Computed values

KLiTa<sub>2</sub>O<sub>6</sub> (space group C2) by SevenNet-l3i5 (machine-learned potential) => volume 14.3 Å^3/atom
MgAl<sub>2</sub>O<sub>4</sub> (space group R3m), point defect Si<sub>Al</sub> (4-fold site), 1 out of 8 by DFT (PBEsol) => net μ<sub>spin</sub> per cell 0.998 Bohr magnetons, max. atomic spin moment m<sub>s</sub> 0.288 Bohr magnetons
HfVSe<sub>4</sub> (space group P2/m) by PBE+D3(BJ) => mean interlayer spacing ⟨d⟩ 5.923 Å
rock-salt PbS(001) surface, 12.1 Å thin film by r²SCAN+rVV10 => valence band maximum below the vacuum level 4.64 eV [observed: PbS (Fm-3m): ionisation energy 5 eV (photoemission threshold)]
Ga₂AlInSb₄ (space group Pmm2, orthorhombic), point defect Si_Al, 1 in 4 by PET-OMat-S (machine-learned potential) => substitution energy E<sub>sub</sub> 0.97 eV
wurtzite CdS, point defect As<sub>S</sub>, 1 out of 24 by DFT (PBEsol) => substitution energy E<sub>sub</sub> 2.51 eV
sulvanite-type Cu<sub>3</sub>TaS<sub>4</sub> (space group P-43m), neutral point defect Cu<sub>Ta</sub>, vs. pure elements, 32 atoms/cell by DFT (PBE) => formation energy 4.82 eV
cubic AlAs by HSE06@PBE => computed energy band gap 2.10 eV [observed: band gap 2.16 eV (approximate)]
Sn<sub>3</sub>GeTe<sub>4</sub> (space group R3m) by DFT (PBE) (remark: doubtful: it includes the strain energy of another functional's geometry) => mixing energy relative to GeTe and SnTe in the R3m structure 11.87 meV/atom
InB2P3 (space group Imm2), (100) surface, 6.8 Å film by PET-OMAD-S (machine-learned potential) => surface formation energy 1.00 J/m2
In<sub>2</sub>PAs(11-20) surface (space group R3m), 8.6 Å thin film by PBE+D3(BJ) => conduction band minimum below the vacuum level 3.80 eV
MgCdTe<sub>2</sub>(11-20) surface (space group P3m1), 7.0 Å thin film by HSE06@PBE => conduction band minimum below the vacuum level 3.29 eV
chalcopyrite CuGaSe<sub>2</sub>(110) surface, 8.0 Å thin film by HSEsol => conduction band minimum below the vacuum level 4.00 eV [observed: CuGaSe2 (I-42d): electron affinity 4 eV]
TiAl (space group C2/m), (001) surface, 8.6 Å film by DFT (PBEsol) => surface formation energy 2.33 J/m2
monoclinic GaAlO3 (space group C2/m), (100) surface, 11.7 Å film by DFT (PBEsol) => average nearest-neighbor distance 1.844 Å, extent of the slab's atomic coordinates along the surface normal 9.844 Å, minimum atomic pair distance r<sub>min</sub> 1.810 Å
Cd<sub>2</sub>Zn<sub>3</sub>S<sub>5</sub> (space group Cm) by DFT-LDA => computed maximum gap around the Fermi energy 1.207 eV, computed occupied-unoccupied gap 1.207 eV